Calculated properties

We ran DFT-r2SCAN on tetragonal Ta2 W1 in I4/mmm and found that its bulk modulus is 233 GPa. When Sc2SiTe in R-3m is calculated with DFT-HSE06, the bulk modulus is 72 GPa.